Simulation summary

Calculations on the reaction O-[C5H13O2Si]* + HfCp2Me2 → O-Hf(C5H5)2Me* + [C5H13O2Si]Me (HfCp2Me2 = bis(cyclopentadienyl)dimethylhafnium) at a full inhibitor layer of trimethoxy(propyl)silane (bound by Si(nPr)(OMe)3 + H* → SiC5H13O2* + CH4O; 2.8 per nm²) on amorphous SiO2 with 4.1×10¹⁴ OH/cm² (A = 1.45 nm², P = 10 Pa) with transition-state theory on HSE06-D3(BJ)//r2SCAN+rVV10 (remark: not checked against measurements; from a constrained structure, not a true saddle; one patch of a glass that a learned potential made; the final products' energy is unknown; the slab has a lower form; with estimated vibrations) yield a base-10 logarithm of the per-site net rate in s⁻¹ at 150 °C, assuming no competing reactions of -36.1, a base-10 logarithm of the per-site net rate in s⁻¹ at 250 °C, assuming no competing reactions of -29.6 and a base-10 logarithm of the per-site net rate in s⁻¹ at 350 °C, assuming no competing reactions of -25.1.
Calculations on a surface N atom (bonded to 3 H and Hf; donating an H bond to O; 0.9 Å above the adsorbate-free surface's top heavy atom) beside reacted acetylacetone (enol) (split into C5H7O2 (on Hf) and H (on N)) on aminated monoclinic HfO2(001), with 3.8 bridging NH2 and 3.8 bridging OH per nm² (coverage 0.95 per nm²) with r2SCAN ΔSCF on r2SCAN+rVV10 geometries (remark: its lab check passed, but had no case like this; the surface is metastable, as it has a lower form; other products may be lower) yield a BE(N 1s) relative to E_vac of the surface prior to adsorption (single-line experimental calibration) of 405.01 eV.
Calculations on the reaction CoCp(CO)2(g) + 2/3 Si3H8(g) → CoSi2(s) + 5/2 C2H2(g) + 2 CO(g) + 8/3 H2(g) with optB88-vdW//rev-vdW-DF2 (remark: this method missed its lab check, putting depositions too far uphill) yield a ΔE_rxn (electronic) of 5.17 eV, a Gibbs reaction energy at 200 °C, all gases at 1 bar each of 1.25 eV, a Gibbs reaction energy at 300 °C, all gases at 1 bar each of 0.53 eV and a Gibbs reaction energy at 400 °C, all gases at 1 bar each of -0.20 eV.
With rev-vdW-DF2, we obtain for Sn substituting for one Si atom at a depth of 4.4 Å in Co/Si-terminated CoSi(100) (remark: this method missed its lab check on pure metals; the clean slab may be magnetic) an E_sub (Sn replacing Si, solid α-Sn and solid Si references) of 2.42 eV.
Calculations on the CH3NH2/Mo(111) adsorption system with RPBE//rev-vdW-DF2 (remark: the same calculation in rev-vdW-DF2 missed its lab check on binding energies) yield an adsorption Gibbs free energy ΔG_ads(T, p) at T = 200 °C and p = 10 Pa, harmonic approximation of 0.47 eV, an adsorption Gibbs free energy ΔG_ads(T, p) at T = 300 °C and p = 10 Pa, harmonic approximation of 0.70 eV and an adsorption Gibbs free energy ΔG_ads(T, p) at T = 400 °C and p = 10 Pa, harmonic approximation of 0.93 eV.
With scalar-relativistic Hartree-Fock, we obtain for an isolated neutral H–Sn atom pair (energies in the center-of-mass system, collision at zero impact parameter, lowest state found) (remark: not checked against measurements) a distance of closest approach at 1 eV of 1.291 angstrom, a distance of closest approach at 3 eV of 1.192 angstrom, a distance of closest approach at 10 eV of 1.005 angstrom, a distance of closest approach at 30 eV of 0.773 angstrom, a distance of closest approach at 100 eV of 0.528 angstrom and a distance of closest approach at 300 eV of 0.3551 angstrom.
With r2SCAN, we obtain for an O vacancy in a stack of orthorhombic Hf0.5Zr0.5O2 between TiN(111) electrodes (4.4 Å from the electrode's outer plane at interface 1, in the orthorhombic Hf0.5Zr0.5O2, at a site bonded to 2 Hf + 1 Zr, 6.3×10¹³ per cm²) (remark: one site in one model; unstable Bader basins) a change in the electrode's Bader electron count caused by the defect of 0.20.
Calculations on the gas-phase reaction Al(CH3CH(CH3)O)(CH3)2 + HOSiH2OSiH2OH → Al(OSiH2OSiH2OH)(CH3)2 + CH3CH(CH3)OH (second reactant: a molecular model of a pair of neighbouring silanols; surface modeled: silica) with PBE0-D3(BJ)//ωB97X-D3(BJ) (remark: not checked against measurements; the new group bends back onto the metal, which a surface may not allow) yield a ΔH of reaction at 298 K of -81.3 kJ/mol.
With r2SCAN, we obtain for a Zn atom (bonded to 3 O; 3.17 Å from the defect) at an O vacancy holding one H (charge +1; as H on metal; the missing O was bonded to 1 In, 1 Ga and 1 Zn; nearest metals Ga at 1.8 Å, Zn at 1.9 Å, In at 2.2 Å, Zn at 3.2 Å and Ga at 3.2 Å) in amorphous InGaZnO4 generated with a cooling rate of 270 K/ps (remark: not checked against measurements; a learned potential made the glass; without the cell's charged background, about 0.2 eV higher per unit of positive charge; with the core hole its sign may differ) an initial-state Zn 1s core-level binding energy shift relative to the Zn average in the defect-free film of 0.39 eV and a defect-induced initial-state shift in the Zn 1s binding energy of the same atom of 0.23 eV.
Calculations on Hf0.5Zr0.5O2 (Pca2₁) ((001) film, +2% biaxial strain, Hf16Zr16O64 SQS cell, single domain, axis 1 = long axis, axis 3 ∥ P (fluorite reference)) with r2SCAN+rVV10 (remark: not checked against measurements) yield a stress-form piezoelectric constant (e33) of -2.15 C/m2, a stress-form piezoelectric constant (e31) of -2.91 C/m2, a stress-form piezoelectric constant (e32) of -1.97 C/m2, a stress-form piezoelectric constant (e15) of -0.55 C/m2 and a stress-form piezoelectric constant (e24) of 0.51 C/m2.
Calculations on the nearest metal to an H on metal at an O vacancy holding one H (charge -1; with two electrons trapped on metals) in amorphous Ga-Zn oxide (Ga:Zn = 2:1) with LAK ΔSCF on r2SCAN geometries (remark: not checked against measurements; a learned potential made the glass; without the cell's charged background, about 0.2 eV higher per unit of positive charge; most sites are probably less stable than at charge +1) yield a mean Ga 2p core-level binding-energy shift over 4 Ga sites (relative to the Ga mean in the defect-free film) of -0.36 eV, a lowest Ga 2p chemical shift from the mean gallium binding energy in the defect-free film (4 sites where the atom is gallium) of -0.81 eV and a Ga 2p BE shift vs. the defect-free film's Ga mean (highest of 4 sites occupied by Ga) of 0.08 eV.
With r2SCAN, we obtain for GaN:Ge (P63mc, [Ge] = 2.7×10²¹ cm⁻³, 6.25% of Ga sites) (neutral dopants in a periodic supercell, undoped r2SCAN lattice parameters) (remark: not checked against measurements) a SOC-induced change in EF − E_CBM (undoped host, rigid-band approximation, same electron concentration) of -0.001 eV.
With TASK, we obtain for O-vacancy defect near the interface of an amorphous HfO2 film on amorphous InGa3Zn2O8 (layer: amorphous HfO2, distance from interface 1: 0.2 Å, bonded atoms: 2 Hf + 1 In) (remark: one site in one model; one charge is only metastable; includes a wider rearrangement of the stack; a lower structure may be missing; the same calculation in HSE06 missed its lab check) a defect level (+2/0) above EV of a-InGa3Zn2O8 of 3.31 eV.
Calculations on the Σ19 (32-50) twin boundary in WC-type WC with PBEsol + Landauer transport (remark: the same calculation in r2SCAN missed its lab check on pure metals' clean boundaries) yield a resistance-area product of 10.0 fΩ m², a mean electron reflection probability of 75.1 % and an area-normalized Landauer conductance of 0.07481 ×10¹⁵ S/m².
Calculations on the reaction SiCl3* + H* → SiCl2* + HCl(g) (elimination from an adsorbed fragment; the group's Cl leaves with the other site's H, and its Si atom bonds to that site) at two bonded surface atoms (Ge-SiCl3 and Ge-H) on otherwise H-terminated Si(110) (1.25 nm² supercell) with rev-vdW-DF2//r2SCAN+rVV10 (remark: not checked against measurements; the saddle may be that of another motion) yield an Ea of 2.33 eV and an Ea,rev (from adsorbed products) of 0.29 eV.
Calculations on the reaction AlH2(Cp)* → AlH2* + (Cp)* on Al/Sc-terminated Al3Sc(111) with optB88-vdW//rev-vdW-DF2 (remark: the same calculation in rev-vdW-DF2 missed its lab check) yield an activation energy from the adsorbed reactant of 0.14 eV and an apparent activation barrier, referenced to the gas-phase reactant of -1.63 eV.
Calculations on a Ga atom (with a share of the trapped electrons; neighbours O at 2.01, 2.04, 2.05 and 2.13 Å; nearest metal Zn at 2.69 Å; 1.56 Å from the defect) at an O vacancy (charge 0; the missing O was bonded to 2 Ga and 1 Zn; nearest metals Zn at 1.5 Å, Ga at 1.6 Å, Ga at 2.3 Å, Ga at 2.5 Å and Ga at 3.4 Å) in amorphous mixed oxide of indium, gallium and zinc in the atomic proportions 2:1:1 with HSE06 on r2SCAN geometries (remark: such values missed their lab check; a learned potential made the glass) yield a ⁷¹Ga NMR quadrupolar coupling parameter C_Q of -13.1 MHz and an electric-field-gradient (EFG) asymmetry η of 0.47.
Calculations on interstitial Co in a-SiCN:H with 39 at.% H (charge state q = -1, electron chemical potential at midgap, average over the cells' most stable sites) with r2SCAN (remark: not checked against measurements; the glass is a bond-switching model) yield an E_sol (ref. bulk Co) of 2.34 eV and a solution energy with a gas-phase Co atom as reference of -2.28 eV.
With harmonic transition-state theory on r2SCAN+rVV10//rev-vdW-DF2, we obtain for the reaction CH2CO* → CH2* + CO* on Ni-terminated δ-Ni2Si(100) (axes b < a < c) (remark: the same calculation in rev-vdW-DF2 missed its lab check on barriers) a log10(k1/s⁻¹), forward step, T = 200 °C of 11.4, a log10(k1/s⁻¹), forward step, T = 300 °C of 11.7, a log10(k1/s⁻¹), forward step, T = 400 °C of 11.9, a log₁₀(k_−1/s⁻¹), reverse step, per site with θ = 1 for each reacting adsorbate, T = 300 °C of 5.7 and a log10 of the reactive uptake coefficient per gas-surface collision at T = 300 °C of 0.0.
With rev-vdW-DF2//r2SCAN+rVV10, we obtain for the etch step *NiBr + *Br → NiBr2(g) (the Ni is an adatom, and takes Br from the terrace) on NiAl(110) with 1.1 Br per nm² on its terrace (0.92 nm² cell) (remark: not checked against measurements; the open-shell product is less sure) an overall activation barrier including product desorption (maximum energy increase from any state to a subsequent one) of 2.99 eV.
Calculations on V_O–2H complex near the interface of a-Al2O3 on a-SiO2 (2.1 angstroms inside the Al2O3 (amorphous) from interface 1) with HISS (remark: one site in one model; an unsure charge correction; a lower structure may be missing; the passivant doesn't stay bonded at the defect; not checked against measurements) yield a total energy gain from adding 2 free H atoms, with the Fermi level at the top of the valence band of amorphous Al2O3 of 9.71 eV.
With r2SCAN+rVV10, we obtain for t-HfO2:Ba (P42/nmc) with 3.12% Ba on the cation sublattice and 1.56% charge-compensating V_O on the O sublattice (film constrained in plane to the (111) net of the polar phase, biaxially strained by -2%, own lowest-energy orientation, alloy modeled by one Hf31BaO63 SQS) (remark: the tetragonal cell is distorted, and is tetragonal only on average) a V per cation of 33.02 Å3 and a mean of the two in-plane normal stresses (positive in tension) of -4.7 GPa.
Calculations on the reaction Ru(acac)(CO)2* → Ru(acac)(CO)* + CO* on Ru(10-11) (acac: acetylacetonate) with harmonic transition-state theory on RPBE//rev-vdW-DF2 (remark: only an estimate, as no saddle converged) yield a log10(k1/s⁻¹), forward step, T = 200 °C of 12.5, a log10(k1/s⁻¹), forward step, T = 300 °C of 12.6, a log10(k1/s⁻¹), forward step, T = 400 °C of 12.6 and a log₁₀(k_−1/s⁻¹), reverse step, per site with θ = 1 for each reacting adsorbate, T = 300 °C of 11.4.
With HSE06 (partly with r2SCAN force constants) + T-matrix, we obtain for a vacancy on the O sublattice of alpha-Ga2O3 (charge state q = 0) (remark: not checked against measurements; the change in the bonds probably reaches beyond the atoms calculated; a lower structure may have been missed; this charge state may not be the stable one) a resonant frequency of phonon–defect scattering of 1.4 THz.